Q: What does PBEsol ΔSCF on r²SCAN+rVV10 geometries give for a C atom (bonded to 2 H, C and S) of intact adsorbed EtSH on bare β-Si3N4(10-10) (coverage 0.76 per nm²) (remark: its lab check passed, but had no case like this; less sure, as electrons probably drifted into a level that the hole pulls down)?
A: The core-level C 1s binding energy (from the vacuum level of the adsorbate-free surface, calibrated to one measured line) is 292.12 eV.

Task: estimate the harmonic transition-state theory on optB88-vdW//rev-vdW-DF2 result for the reaction CuI* → Cu* + I* on Al/Cu-terminated θ-CuAl2(101) (remark: the same calculation in rev-vdW-DF2 missed its lab check on barriers).
Answer: log10 of the forward rate constant in s⁻¹ (200 °C) 11.9, log10 of the forward rate constant in s⁻¹ (300 °C) 11.9, log10 of the forward rate constant in s⁻¹ (400 °C) 12.0, log10 of the backward rate constant in s⁻¹ (300 °C, per site at unit coverages) 11.1 and log10 of the reaction probability per collision from the gas (300 °C) 0.0

Q: What does r²SCAN+rVV10 give for XeF2 adsorbed on bare monoclinic HfO2(001) (coverage 0.95 per nm², intact) (remark: the surface is metastable, as it has a lower form; at best metastable, as a reacted form is lower in r2SCAN+rVV10)?
A: The net Bader charge on the adsorbate is -0.01 e and the vacuum level shift on adsorption is -0.47 eV.

Task: estimate the DFT-LDA result for the layered Ruddlesden-Popper perovskite Ba5Hf4O13 (stress-free, space group Ccce, the ideal Ruddlesden-Popper cell's axes a ≤ b) (remark: the same calculation in PBEsol on the r2SCAN+rVV10 structure missed its lab check; its symmetry isn't settled).
Answer: optical permittivity along a 4.62, optical permittivity along b 4.62 and optical permittivity along c 4.67

Q: What does PBEsol on HSE06 geometries give for Mn on Hf's site in HfSiO4 (I41/amd) (charge +1, spin 2, about Cs symmetry, nucleus: Hf with 8 O at 2.06 to 2.38 Å, 3.9 Å from the atom with the most spin) (remark: the ground state is unsure)?
A: The net spin on the atom (in its Voronoi cell) is -0.006 electrons.

Q: What does HSE06 hybrid DFT give for V_Al near the Al0.25Ga0.75N/GaN(0001) interface, with the Al0.25Ga0.75N pseudomorphic (1.6 Å from interface 1 toward the Al0.25Ga0.75N interior, Ga-face ((0001)) GaN abutting Al0.25Ga0.75N, 4 N neighbour shell) (remark: one site in one model; a metastable level; a broken-symmetry spin state; this method missed its lab check)?
A: The vertical level above valence band of GaN (charge +1 to 0) is 1.08 eV, the relaxation energy after the vertical transition (charge +1 to 0) is 0.35 eV, the vertical level above valence band of GaN (charge 0 to +1) is 0.38 eV, the relaxation energy after the vertical transition (charge 0 to +1) is 0.34 eV and the mass-weighted displacement ΔQ between the charge states (+1/0) is 1.6 amu^½ Å.

Task: estimate the r2SCAN meta-GGA result for the ZrO2(010) surface (P21/c) (baddeleyite-type, axes a < b < c with β = 99°, slab thickness 15.7 Å, relaxed in a 1×1 surface supercell, cleavage between planes spaced 0.08 Å, O outermost top and bottom, the O site 1.84 Å deeper than the outermost atom) (remark: may depend on the slab's thickness; the slab may have begun to change phase, so it may depend on the thickness).
Answer: outward displacement from the bulk site 0.79 Å, lateral displacement from the bulk site 0.88 Å, Bader charge -1.38 e and shortest O-Zr distance 2.146 Å

Task: estimate the r2SCAN meta-GGA result for Al substituting for Si complexed with an interstitial F atom (Al_{Si}–F_{i}) in α-quartz SiO2 (P3221) (lowest formation energy configuration for each q) (remark: the supercell may bias an open shell's anisotropy; not checked against measurements).
Answer: lowest principal value of the elastic dipole (positive if it expands the crystal) (charge -1, Fermi level at the valence band top) 4.4 eV, middle principal value of the elastic dipole (positive if it expands the crystal) (charge -1, Fermi level at the valence band top) 8.3 eV and highest principal value of the elastic dipole (positive if it expands the crystal) (charge -1, Fermi level at the valence band top) 11.3 eV

Task: estimate the rev-vdW-DF2 result for a GaSe-type In2SSe homobilayer with Se-terminated inner faces, S-terminated outer faces and In pairs mid-layer, sliding from the AbbA BccB to the AbbA CaaC stacking (atomic planes listed from the bottom, A/B/C for anions and a/b/c for cations) (remark: the same calculation in r2SCAN+rVV10 missed its lab check; sensitive to the choice of valence shells).
Answer: width of a shear domain wall (Frenkel-Kontorova model) 3.54 nm

Task: estimate the binary-encounter-Bethe (BEB) theory on G0W0 levels//ωB97X-D3(BJ) result for gaseous GaMe3(thf) (name: trimethyl(tetrahydrofuran)gallium) (remark: this method missed its lab check).
Answer: peak total electron-impact ionization cross section 25.9 Å²

Task: estimate the r2SCAN meta-GGA result for one Rh interstitial in carbon-doped oxide (SiCOH) with a methyl-to-Si ratio of 1/3 (q = +2, EF = Eg/2 above the VBM, average of the lowest-energy sites of all cells) (remark: not checked against measurements; the glass is a bond-switching model).
Answer: solution energy (against bulk Rh) 6.52 eV and solution energy (against a free Rh atom) 1.11 eV

Task: estimate the HISS result for substitutional O (O_{C}) in diamond (C) (total magnetic moment 0 μB for q = 0 and 1 μB for q = -1) (remark: the spin is unsure; may be a broken-symmetry spin state; such values missed their lab check).
Answer: relaxation energy (charge 0, from the geometry of charge -1) 0.28 eV, Huang Rhys factor (charge 0, from the geometry of charge -1) 4.1, effective phonon energy (charge 0, along the 0/-1 configuration coordinate) 69 meV, relaxation energy (charge -1, from the geometry of charge 0) 0.24 eV, Huang Rhys factor (charge -1, from the geometry of charge 0) 3.8 and effective phonon energy (charge -1, along the 0/-1 configuration coordinate) 63 meV